According to PBEsol on HSE06 geometries, Fe on Ga's site next to Sc on Ga's site in wurtzite GaN (P63mc) (charge +1, spin 2, about C1 symmetry, nucleus: Fe with 4 N at 1.87 to 1.94 Å, part of the defect and with the most spin) (remark: transition-metal guests' couplings missed their lab check; the orbital term is left out, and may be large) has a ⁵⁷Fe isotropic HFC constant of -11.3 MHz and an iron-57 axial hyperfine constant (A∥ − A_iso)/2 of 2.89 MHz.